compound	system	method	remark	E_VBM − E_vac(top) at 0.31 of the way from Γ to M [eV]	fraction of the VBM state localized on layer 1 from the bottom [%]	fraction of the VBM state localized on layer 2 from the bottom [%]	E_CBM at M w.r.t. the vacuum above the top surface [eV]	contribution of layer 1 from the bottom to the conduction band minimum [%]	contribution of layer 2 from the bottom to the conduction band minimum [%]
monolayer HfS2 on a polar monolayer of α-In2Se3-type Ga2S3	1×1 on 1×1 cells, the polar layer strained to fit, the polar layer's dipole towards HfS2, which lies on its fourfold side	HSE06 on r²SCAN+rVV10 geometries	not checked against measurements	-5.935	100	0.00	-4.944	1	99